First-principles data

crystal & system & method & remark & initial-state Y 3d binding-energy shift from the perfect crystal (one atom 3.2 Å from the defect's centre) [eV] & initial-state Y 3d binding-energy shift from the perfect crystal (one atom 3.4 Å from the defect's centre) [eV] & initial-state Y 3d binding-energy shift from the perfect crystal (one atom 3.5 Å from the defect's centre) [eV] & initial-state Y 3d binding-energy shift from the perfect crystal (mean over 2 atoms 3.6 Å from the defect's centre) [eV] & initial-state Y 3d binding-energy shift from the perfect crystal (one atom 4.1 Å from the defect's centre) [eV] \\
\hline
cubic Y$_2$O$_3$ & native oxygen interstitial paired with a germanium dopant on an yttrium site, charge +1, on the Y site with 6 O at 2.25 to 2.33 Å & r2SCAN meta-GGA & such values missed their lab check, which had only other elements & 0.28 & 0.20 & 0.30 & 0.49 & 0.59 \\